DFT results

rock-salt hafnium(IV) carbide, +2% biaxial strain in the (001) plane
functional: r2SCAN
volume: 13 Å³/atom

GeC (germanium carbide) [P3m1], -3% biaxial strain in the (0001) plane
functional: PBEsol
hole mass (harmonic mean over directions): 0.471 m_e
energy relative to the unstrained cell: 35.16 meV/atom
mean in-plane stress, positive in tension: -16.73 GPa

InF3 [Pm-3m]
functional: CHGNet 0.3.0+D3(BJ) (machine-learned potential)
remark: without LO-TO splitting
highest zone-center phonon frequency: 476 cm-1

CuPt-ordered InP₀.₅As₀.₅, -1.5% biaxial strain in the (0001) plane
functional: HSE03
computed band gap: 0.5 eV

KTlAl2F8 [Cmmm], +2% biaxial strain in the (001) plane
functional: PBEsol
longest distance from K to its first shell of neighbours: 2.910 Å
strain normal to the (001) plane: -0.851 %

Cs2AuAsI6 [P4/mmm], on the lattice of Cs2AuSbI6
functional: LDA
remark: doubtful
density of states within about 0.2 eV of the Fermi level: 0.312 states/eV per atom

cubic BaF2 [Fm-3m], -3% biaxial strain in the (110) plane
functional: PBE
lowest optical phonon at the zone centre (negative if imaginary): 169.6 cm⁻¹
mean electronic relative permittivity: 2.349
measured: unstrained BaF2 (Fm-3m): electronic permittivity = 2.09

AgCo₂Sn [Pmm2]
functional: PBEsol
density of states within about 0.2 eV of the Fermi level: 1.322 states/eV per atom
spin polarisation near the Fermi level: -64.48 %
largest spin moment on one atom: 1.328 μB

ordered In₀.₂₅Ga₀.₅Al₀.₂₅P [Pm], +0.5% biaxial strain in the (010) plane
functional: HSE06@PBE
computed smallest direct gap: 1.785 eV

Mg₄As₂Se [P6̄m2]
functional: PET-OMat-S (machine-learned potential)
lowest optical phonon at the zone centre (negative if imaginary): -32.09 cm⁻¹

ordered In₀.₅Al₀.₅ScO₃ [R3], +1% biaxial strain in the (0001) plane
functional: LDA
strain normal to the (0001) plane: -0.905 %

TaZr₂N₃ [I4/mmm], +3% uniaxial strain along [100]
functional: PET-MAD-S 1.6 (machine-learned potential)
energy relative to the unstrained cell: 7.822 meV/atom
uniaxial stress, positive in tension: 7.104 GPa

Re2S3Se [Cm]
functional: r2SCAN+rVV10
remark: doubtful: it includes the strain energy of another functional's geometry
formation energy: -0.4 eV/atom

ordered Mg₀.₄Zn₀.₆O [R3̄m], at 6 GPa
functional: PBE
computed smallest direct gap: 1.820 eV
measured: Mg0.4Zn0.6O (alloy, wurtzite, P63mc): optical gap = 4.35 eV (film, 298 K, direct-gap plot, excitonic edge, barrier layer, optical transmittance)

ordered Na₀.₅Li₀.₅C [Imm2], +3% biaxial strain in the (010) plane
functional: PW91
computed smallest direct gap: 3.517 eV

Ca2In3As3 [P4mm]
functional: PET-OMat-S (machine-learned potential)
remark: without LO-TO splitting
highest zone-center phonon frequency: 192 cm-1

MoO₃ (molybdic anhydride), sheet, -2% biaxial strain in its plane
functional: HSE06@PBE
computed smallest direct gap: 4.065 eV

LaHg₂ [P6/mmm]
functional: PBEsol
remark: doubtful
lowest optical phonon at the zone centre (negative if imaginary): 46.85 cm⁻¹

RuAl2B6 [R-3m], R-3m order with 67% unlike pairs
functional: r2SCAN
density of states within about 0.4 eV of the Fermi level: 0.395 states/eV per atom

zinc blende ZnS [F4̄3m], -1% biaxial strain in the (001) plane
functional: PBEsol
computed band gap: 2.0 eV
measured: unstrained ZnS (cubic, F-43m): band gap = 3.68 eV (298 K)

NiCuAl2 [P4/mmm]
functional: SevenNet-0 (machine-learned potential)
remark: doubtful: it relaxed to a cell whose proportions differ from the given one's by over 8%
formation energy: -0.4 eV/atom

WC₂SiO₈ [P3]
functional: PBEsol
remark: doubtful: it includes the strain energy of another functional's geometry
formation energy: -1.3 eV/atom

La4MnFeO8 [Cmmm]
functional: PBE+U
net magnetic moment: 0.1 μB/atom

MgZn₂O₃ [P3m1], on the lattice of CdZn2O3
functional: PBEsol
hole mass (harmonic mean over directions): 0.709 m_e
shear modulus (Hill average): 48.09 GPa
Young's modulus (Hill average): 121.3 GPa
elastic constant C11: 157.8 GPa
elastic constant C12: 60.32 GPa